Relaxed structures from a DFT study of Ga on Si's site at the Frank partial of vacancy type in Si (Fd-3m)

They can include metastable forms and reference structures, such as a clean host or a free molecule. Learned potentials proposed many of the starting structures, and made any amorphous part.

The defect in the dipole's cell (GaSi615, charge -1), relaxed in r2SCAN:
616
Lattice="21.269 -20.057 -2.2998 19.0102 20.057 1.6686 0 0 15.3992" pbc="T T T"
Si 31.864 -7.048 -0.557
Si 34.043 -6.047 -0.589
Si 34.053 -3.651 -0.614
Si 29.593 -3.135 -0.612
Si 36.288 -2.789 -0.622
Si 23 -13.381 -0.361
Si 23.03 -11.028 -0.366
Si 29.715 -10.591 -0.448
Si 25.258 -10.154 -0.394
Si 25.291 -7.795 -0.394
Si 20.735 -7.296 -0.357
Si 27.482 -6.789 -0.433
Si 20.727 -4.989 -0.352
Si 27.511 -4.411 -0.419
Si 22.927 -4.213 -0.36
Si 18.591 -1.134 -0.365
Si 18.443 -17.276 -0.339
Si 20.716 -16.522 -0.347
Si 20.744 -14.171 -0.341
Si 16.186 -13.323 -0.303
Si 16.2 -10.961 -0.295
Si 18.481 -10.34 -0.329
Si 18.496 -8.022 -0.336
Si 14.016 -6.884 -0.294
Si 14.033 -4.55 -0.33
Si 16.338 -4.17 -0.344
Si 22.75 -1.933 -0.288
Si 11.76 -9.721 -0.196
Si 11.728 -7.332 -0.164
Si 24.859 -1.114 -0.212
Si 7.353 -6.06 -0.085
Si 24.832 1.151 -0.115
Si 7.393 -3.639 -0.043
Si 9.661 -2.889 -0.049
Si 2.823 -0.381 0.042
Si 27.11 1.383 0.041
Si 7.314 0.443 0.129
Si 9.548 -0.348 0.241
Si 30.737 0.362 1.08
Si 32.971 -0.426 1.191
Si 30.737 -3.883 1.319
Si 32.918 -2.864 1.307
Si 13.176 -1.37 1.276
Si 39.707 -0.379 1.303
Si 37.461 0.397 1.279
Si 30.724 -6.315 1.369
Si 15.453 -1.137 1.434
Si 30.621 2.903 1.369
Si 32.89 3.652 1.364
Si 32.923 6.072 1.406
Si 26.372 -13.251 1.537
Si 26.399 -10.875 1.525
Si 28.578 -9.874 1.484
Si 28.617 -7.484 1.479
Si 24.124 -7.133 1.538
Si 26.312 -3.856 1.53
Si 15.429 1.129 1.531
Si 28.553 7.346 1.484
Si 28.523 9.735 1.517
Si 21.865 -17.285 1.575
Si 24.123 -16.486 1.569
Si 17.321 -14.124 1.613
Si 24.144 -14.123 1.561
Si 19.598 -13.421 1.588
Si 19.625 -11.082 1.59
Si 21.878 -10.312 1.564
Si 15.109 -10.098 1.638
Si 21.897 -7.98 1.563
Si 15.105 -7.753 1.625
Si 17.395 -7.242 1.591
Si 17.416 -4.944 1.581
Si 24.123 -4.806 1.554
Si 19.634 -4.224 1.576
Si 12.963 -3.658 1.593
Si 19.604 -1.918 1.569
Si 21.746 -1.146 1.633
Si 17.536 1.953 1.607
Si 26.25 4.567 1.648
Si 26.264 6.902 1.615
Si 21.797 8.049 1.643
Si 21.815 10.358 1.636
Si 24.084 10.967 1.599
Si 24.09 13.332 1.629
Si 12.837 -10.651 1.71
Si 26.067 -1.57 1.718
Si 21.694 1.154 1.684
Si 17.36 4.233 1.681
Si 23.945 4.188 1.663
Si 12.773 4.424 1.739
Si 19.559 5.018 1.672
Si 19.553 7.325 1.684
Si 14.991 7.811 1.716
Si 15.014 10.172 1.705
Si 17.238 11.034 1.695
Si 17.291 13.39 1.684
Si 19.545 14.2 1.671
Si 19.561 16.544 1.658
Si 21.839 17.291 1.662
Si 8.411 -7.004 1.823
Si 10.654 -6.375 1.786
Si 10.66 -3.955 1.835
Si 23.837 1.918 1.788
Si 12.803 6.803 1.752
Si 10.565 10.603 1.767
Si 3.989 -3.549 1.909
Si 6.253 -2.795 1.899
Si 3.998 2.802 1.944
Si 10.693 3.149 1.933
Si 6.232 3.664 1.935
Si 6.242 6.059 1.909
Si 8.42 7.061 1.877
Si 6.201 -0.384 2.029
Si 27.682 0.134 2.024
Si 3.961 0.409 1.979
Si 10.566 0.681 2.223
Si 29.719 -0.668 2.947
Si 12.603 -0.122 3.143
Si 34.087 0.403 3.142
Si 34.053 -3.651 3.236
Si 29.592 -3.135 3.237
Si 36.288 -2.789 3.227
Si 36.323 -0.394 3.192
Si 31.864 -7.048 3.293
Si 34.043 -6.047 3.26
Si 34.034 2.818 3.272
Si 36.303 3.57 3.26
Si 29.622 3.969 3.335
Si 31.868 7.017 3.347
Si 29.715 -10.591 3.403
Si 27.482 -6.789 3.416
Si 27.511 -4.411 3.43
Si 16.45 -1.9 3.38
Si 29.624 6.389 3.384
Si 18.442 -17.274 3.51
Si 20.716 -16.521 3.503
Si 20.744 -14.171 3.508
Si 23 -13.38 3.488
Si 16.187 -13.323 3.546
Si 23.03 -11.028 3.484
Si 18.481 -10.34 3.52
Si 25.258 -10.154 3.455
Si 18.496 -8.022 3.513
Si 25.291 -7.795 3.455
Si 20.735 -7.296 3.492
Si 20.727 -4.989 3.498
Si 14.033 -4.55 3.52
Si 16.338 -4.17 3.506
Si 22.927 -4.212 3.489
Si 18.591 -1.133 3.485
Si 18.541 1.167 3.536
Si 14.218 1.581 3.451
Si 25.173 7.772 3.544
Si 25.166 10.118 3.533
Si 27.44 10.663 3.459
Si 16.2 -10.961 3.554
Si 14.016 -6.884 3.556
Si 22.75 -1.933 3.561
Si 24.858 -1.113 3.637
Si 20.683 1.942 3.599
Si 27.318 3.673 3.575
Si 13.97 3.865 3.639
Si 20.652 4.248 3.592
Si 16.155 4.815 3.615
Si 22.869 4.971 3.587
Si 16.157 7.138 3.631
Si 22.881 7.269 3.578
Si 18.368 8.004 3.607
Si 18.381 10.325 3.607
Si 13.883 10.886 3.645
Ga 20.652 11.097 3.579
Si 13.915 13.264 3.633
Si 20.684 13.46 3.582
Si 16.143 14.134 3.61
Si 22.95 14.151 3.557
Si 16.163 16.499 3.602
Si 18.42 17.301 3.595
Si 11.76 -9.721 3.653
Si 11.728 -7.332 3.685
Si 24.832 1.152 3.734
Si 11.667 7.497 3.691
Si 11.703 9.888 3.686
Si 7.353 -6.06 3.764
Si 7.392 -3.639 3.805
Si 9.661 -2.89 3.802
Si 9.561 6.328 3.801
Si 2.823 -0.381 3.892
Si 0.576 0.395 3.868
Si 27.109 1.384 3.891
Si 7.368 2.879 3.864
Si 9.548 3.897 3.851
Si 7.314 0.443 3.981
Si 9.548 -0.348 4.092
Si 30.736 0.362 4.929
Si 32.971 -0.426 5.04
Si 13.176 -1.37 5.127
Si 37.459 0.399 5.129
Si 30.723 -6.314 5.219
Si 30.736 -3.882 5.169
Si 32.918 -2.864 5.157
Si 39.705 -0.372 5.156
Si 30.621 2.903 5.218
Si 32.89 3.653 5.214
Si 28.578 -9.874 5.334
Si 28.617 -7.484 5.328
Si 15.454 -1.137 5.284
Si 32.923 6.072 5.255
Si 28.553 7.346 5.335
Si 21.866 -17.283 5.426
Si 24.123 -16.485 5.418
Si 24.144 -14.122 5.41
Si 19.598 -13.42 5.438
Si 26.371 -13.251 5.387
Si 19.625 -11.082 5.439
Si 26.398 -10.874 5.375
Si 21.878 -10.312 5.413
Si 21.897 -7.98 5.413
Si 17.395 -7.242 5.441
Si 24.124 -7.133 5.388
Si 17.416 -4.944 5.431
Si 24.122 -4.806 5.404
Si 19.634 -4.224 5.426
Si 26.312 -3.856 5.379
Si 12.964 -3.658 5.444
Si 19.604 -1.918 5.419
Si 15.43 1.129 5.38
Si 28.523 9.735 5.366
Si 17.321 -14.124 5.463
Si 15.11 -10.098 5.487
Si 15.106 -7.753 5.475
Si 21.746 -1.146 5.482
Si 21.694 1.154 5.533
Si 17.537 1.953 5.457
Si 17.359 4.232 5.528
Si 23.944 4.188 5.511
Si 26.25 4.567 5.498
Si 19.559 5.017 5.52
Si 26.264 6.901 5.463
Si 19.553 7.324 5.519
Si 21.797 8.047 5.52
Si 21.813 10.355 5.512
Si 17.238 11.033 5.527
Si 24.083 10.967 5.481
Si 24.089 13.332 5.467
Si 17.291 13.39 5.529
Si 19.544 14.201 5.502
Si 19.561 16.544 5.527
Si 21.839 17.291 5.508
Si 12.837 -10.651 5.56
Si 10.656 -6.375 5.636
Si 26.067 -1.57 5.567
Si 23.837 1.918 5.637
Si 12.773 4.424 5.59
Si 12.802 6.803 5.604
Si 14.991 7.81 5.563
Si 15.014 10.171 5.574
Si 10.565 10.603 5.617
Si 8.413 -7.004 5.671
Si 10.661 -3.955 5.685
Si 6.247 -2.805 5.747
Si 8.42 7.061 5.727
Si 3.977 -3.557 5.758
Si 3.96 0.409 5.829
Si 3.997 2.802 5.794
Si 10.693 3.149 5.784
Si 6.232 3.664 5.785
Si 6.242 6.059 5.76
Si 6.197 -0.39 5.878
Si 27.682 0.134 5.873
Si 10.566 0.681 6.074
Si 29.718 -0.668 6.797
Si 36.322 -0.394 7.041
Si 12.605 -0.118 6.993
Si 34.086 0.404 6.991
Si 31.863 -7.047 7.143
Si 34.042 -6.045 7.111
Si 34.052 -3.65 7.086
Si 29.592 -3.134 7.087
Si 36.287 -2.789 7.077
Si 34.034 2.818 7.121
Si 36.303 3.57 7.111
Si 16.45 -1.9 7.23
Si 29.623 3.968 7.185
Si 29.625 6.388 7.234
Si 31.869 7.017 7.197
Si 22.999 -13.38 7.338
Si 23.029 -11.028 7.333
Si 29.712 -10.591 7.254
Si 25.256 -10.154 7.304
Si 25.29 -7.795 7.305
Si 20.736 -7.296 7.342
Si 27.481 -6.789 7.265
Si 20.727 -4.989 7.348
Si 27.511 -4.411 7.279
Si 22.928 -4.212 7.339
Si 18.592 -1.134 7.335
Si 14.221 1.585 7.3
Si 27.456 10.662 7.315
Si 18.443 -17.276 7.36
Si 20.715 -16.52 7.352
Si 20.744 -14.17 7.358
Si 16.187 -13.323 7.396
Si 16.202 -10.961 7.404
Si 18.482 -10.34 7.37
Si 18.497 -8.022 7.363
Si 14.018 -6.884 7.406
Si 14.034 -4.55 7.37
Si 16.339 -4.17 7.356
Si 22.75 -1.933 7.411
Si 18.541 1.166 7.385
Si 20.683 1.939 7.449
Si 27.319 3.672 7.424
Si 20.652 4.245 7.44
Si 22.874 4.953 7.443
Si 22.89 7.247 7.43
Si 25.178 7.768 7.396
Si 25.187 10.114 7.385
Si 18.409 10.334 7.446
Si 20.674 11.088 7.43
Si 20.681 13.43 7.423
Si 22.959 14.135 7.403
Si 18.415 17.311 7.449
Si 11.766 -9.721 7.506
Si 11.729 -7.333 7.535
Si 24.859 -1.114 7.487
Si 13.975 3.872 7.489
Si 16.164 4.825 7.464
Si 16.162 7.152 7.479
Si 11.665 7.497 7.542
Si 18.39 8.001 7.452
Si 11.697 9.887 7.54
Si 13.873 10.887 7.499
Si 13.913 13.265 7.484
Si 16.143 14.135 7.455
Si 16.161 16.5 7.453
Si 7.358 -6.06 7.614
Si 24.832 1.152 7.583
Si 7.392 -3.64 7.655
Si 9.661 -2.89 7.652
Si 2.822 -0.382 7.742
Si 0.576 0.397 7.719
Si 27.11 1.383 7.74
Si 7.367 2.877 7.713
Si 9.547 3.896 7.702
Si 9.56 6.327 7.652
Si 7.312 0.439 7.83
Si 9.547 -0.349 7.941
Si 30.736 0.362 8.779
Si 32.97 -0.426 8.89
Si 30.735 -3.882 9.019
Si 32.916 -2.863 9.007
Si 13.177 -1.368 8.976
Si 39.707 -0.379 9.003
Si 37.461 0.396 8.978
Si 30.722 -6.314 9.069
Si 15.454 -1.136 9.134
Si 30.622 2.902 9.068
Si 32.89 3.652 9.063
Si 32.924 6.071 9.105
Si 26.37 -13.251 9.236
Si 26.396 -10.875 9.224
Si 28.574 -9.874 9.183
Si 28.615 -7.484 9.178
Si 24.124 -7.133 9.238
Si 26.312 -3.857 9.229
Si 15.43 1.129 9.23
Si 28.557 7.345 9.185
Si 28.531 9.733 9.219
Si 21.865 -17.284 9.274
Si 24.123 -16.486 9.268
Si 17.322 -14.124 9.312
Si 24.144 -14.123 9.26
Si 19.598 -13.42 9.288
Si 19.625 -11.082 9.29
Si 21.878 -10.312 9.263
Si 15.114 -10.098 9.337
Si 21.897 -7.98 9.263
Si 15.107 -7.753 9.325
Si 17.396 -7.242 9.291
Si 17.417 -4.944 9.281
Si 24.122 -4.806 9.254
Si 19.634 -4.225 9.276
Si 12.964 -3.657 9.293
Si 19.604 -1.919 9.269
Si 21.746 -1.147 9.332
Si 17.537 1.953 9.306
Si 26.253 4.563 9.349
Si 26.268 6.898 9.313
Si 24.084 10.973 9.314
Si 24.093 13.336 9.321
Si 12.843 -10.652 9.41
Si 26.067 -1.572 9.416
Si 21.695 1.152 9.383
Si 17.359 4.232 9.379
Si 23.949 4.179 9.366
Si 12.775 4.425 9.439
Si 19.56 5.01 9.37
Si 19.55 7.317 9.374
Si 14.995 7.811 9.413
Si 21.791 8.039 9.355
Si 15.025 10.171 9.413
Si 21.798 10.359 9.353
Si 17.258 11.041 9.379
Si 17.285 13.394 9.38
Si 19.542 14.183 9.356
Si 19.566 16.535 9.367
Si 21.839 17.29 9.359
Si 8.414 -7.004 9.522
Si 10.657 -6.375 9.485
Si 10.661 -3.955 9.534
Si 23.839 1.911 9.49
Si 12.804 6.804 9.453
Si 10.561 10.604 9.469
Si 3.977 -3.556 9.609
Si 6.248 -2.806 9.598
Si 3.997 2.802 9.643
Si 10.694 3.149 9.633
Si 6.231 3.663 9.635
Si 6.242 6.059 9.609
Si 8.419 7.06 9.577
Si 6.197 -0.391 9.729
Si 27.683 0.132 9.722
Si 3.96 0.407 9.679
Si 10.566 0.681 9.923
Si 29.719 -0.668 10.647
Si 12.605 -0.118 10.843
Si 34.086 0.404 10.841
Si 34.052 -3.65 10.935
Si 29.592 -3.134 10.937
Si 36.287 -2.789 10.927
Si 36.322 -0.394 10.891
Si 31.863 -7.047 10.992
Si 34.042 -6.045 10.96
Si 34.034 2.818 10.971
Si 36.303 3.57 10.96
Si 29.624 3.967 11.035
Si 31.871 7.016 11.047
Si 29.711 -10.591 11.1
Si 27.481 -6.789 11.116
Si 27.511 -4.411 11.13
Si 16.45 -1.9 11.08
Si 29.628 6.387 11.084
Si 18.442 -17.274 11.21
Si 20.716 -16.521 11.202
Si 20.744 -14.171 11.208
Si 22.999 -13.38 11.188
Si 16.188 -13.323 11.246
Si 23.029 -11.028 11.184
Si 18.483 -10.341 11.22
Si 25.256 -10.154 11.155
Si 18.497 -8.022 11.213
Si 25.29 -7.795 11.155
Si 20.736 -7.296 11.192
Si 20.727 -4.99 11.198
Si 14.034 -4.549 11.219
Si 16.339 -4.17 11.205
Si 22.928 -4.214 11.189
Si 18.592 -1.134 11.185
Si 18.541 1.166 11.236
Si 14.221 1.585 11.15
Si 25.178 7.768 11.244
Si 25.175 10.113 11.232
Si 27.449 10.663 11.159
Si 16.202 -10.961 11.255
Si 14.018 -6.884 11.255
Si 22.75 -1.935 11.261
Si 24.86 -1.119 11.337
Si 20.683 1.938 11.299
Si 27.321 3.669 11.275
Si 13.976 3.872 11.339
Si 20.652 4.244 11.292
Si 16.165 4.824 11.315
Si 22.871 4.96 11.287
Si 16.162 7.152 11.331
Si 22.888 7.258 11.278
Si 18.39 7.998 11.306
Si 18.404 10.331 11.305
Si 13.885 10.888 11.345
Si 20.661 11.095 11.278
Si 13.913 13.265 11.333
Si 20.682 13.435 11.281
Si 16.142 14.135 11.309
Si 22.961 14.136 11.257
Si 16.161 16.5 11.302
Si 18.419 17.3 11.295
Si 11.766 -9.721 11.35
Si 11.729 -7.332 11.385
Si 24.835 1.145 11.434
Si 11.668 7.497 11.391
Si 11.703 9.888 11.385
Si 7.358 -6.06 11.464
Si 7.392 -3.64 11.507
Si 9.661 -2.89 11.502
Si 9.561 6.328 11.5
Si 2.822 -0.382 11.592
Si 0.576 0.397 11.566
Si 27.112 1.38 11.591
Si 7.367 2.877 11.563
Si 9.548 3.896 11.551
Si 7.312 0.439 11.68
Si 9.547 -0.348 11.791
Si 30.737 0.362 12.629
Si 32.971 -0.426 12.74
Si 13.177 -1.368 12.826
Si 39.705 -0.372 12.849
Si 37.459 0.399 12.827
Si 30.723 -6.315 12.919
Si 30.736 -3.882 12.869
Si 32.918 -2.864 12.857
Si 30.622 2.902 12.918
Si 32.891 3.652 12.914
Si 28.577 -9.874 13.033
Si 28.616 -7.484 13.028
Si 15.454 -1.136 12.983
Si 32.924 6.071 12.955
Si 28.556 7.345 13.033
Si 21.865 -17.285 13.124
Si 24.123 -16.486 13.118
Si 24.144 -14.123 13.11
Si 19.598 -13.421 13.138
Si 26.371 -13.251 13.086
Si 19.625 -11.082 13.14
Si 26.398 -10.875 13.074
Si 21.878 -10.313 13.114
Si 21.897 -7.98 13.113
Si 17.395 -7.242 13.141
Si 24.124 -7.134 13.088
Si 17.416 -4.944 13.131
Si 24.122 -4.807 13.104
Si 19.634 -4.225 13.126
Si 26.312 -3.857 13.08
Si 12.964 -3.657 13.143
Si 19.604 -1.919 13.119
Si 15.43 1.129 13.08
Si 28.531 9.733 13.063
Si 17.322 -14.124 13.163
Si 15.11 -10.098 13.187
Si 15.106 -7.753 13.175
Si 21.746 -1.148 13.182
Si 21.695 1.152 13.233
Si 17.537 1.953 13.156
Si 17.36 4.232 13.23
Si 23.949 4.178 13.209
Si 26.253 4.564 13.197
Si 19.56 5.01 13.221
Si 26.267 6.898 13.163
Si 19.55 7.317 13.229
Si 21.791 8.039 13.207
Si 21.798 10.36 13.193
Si 17.258 11.041 13.241
Si 24.084 10.973 13.165
Si 24.093 13.336 13.175
Si 17.285 13.394 13.233
Si 19.543 14.184 13.217
Si 19.566 16.535 13.218
Si 21.839 17.29 13.211
Si 12.838 -10.651 13.26
Si 10.656 -6.375 13.335
Si 26.067 -1.572 13.268
Si 23.839 1.911 13.335
Si 12.775 4.425 13.289
Si 12.804 6.804 13.303
Si 14.995 7.811 13.265
Si 15.026 10.171 13.265
Si 10.56 10.604 13.314
Si 8.413 -7.004 13.373
Si 10.661 -3.955 13.384
Si 6.247 -2.805 13.449
Si 8.419 7.061 13.426
Si 3.977 -3.557 13.461
Si 3.96 0.409 13.529
Si 3.997 2.802 13.493
Si 10.694 3.149 13.482
Si 6.231 3.664 13.484
Si 6.241 6.059 13.458
Si 6.197 -0.39 13.579
Si 27.683 0.132 13.574
Si 10.566 0.681 13.773
Si 29.719 -0.668 14.497
Si 36.323 -0.394 14.741
Si 12.605 -0.118 14.693
Si 34.087 0.403 14.691
Si 34.034 2.818 14.821
Si 36.303 3.569 14.811
Si 16.45 -1.9 14.929
Si 29.623 3.968 14.885
Si 29.625 6.388 14.934
Si 31.869 7.017 14.896
Si 14.221 1.585 15
Si 27.456 10.662 15.002
Si 18.541 1.166 15.086
Si 20.682 1.94 15.148
Si 27.319 3.672 15.125
Si 20.652 4.246 15.144
Si 22.874 4.954 15.13
Si 22.89 7.248 15.127
Si 25.178 7.769 15.092
Si 25.187 10.115 15.078
Si 20.674 11.087 15.127
Si 20.682 13.43 15.14
Si 22.959 14.135 15.11
Si 18.415 17.311 15.141
Si 13.975 3.872 15.189
Si 16.164 4.825 15.165
Si 16.162 7.152 15.183
Si 11.666 7.497 15.24
Si 18.39 8.001 15.161
Si 11.696 9.887 15.231
Si 18.409 10.334 15.166
Si 13.872 10.887 15.19
Si 13.913 13.265 15.182
Si 16.143 14.134 15.164
Si 16.161 16.5 15.151
Si 9.56 6.328 15.349
Si 0.575 0.395 15.416
Si 7.367 2.879 15.412
Si 9.548 3.897 15.4
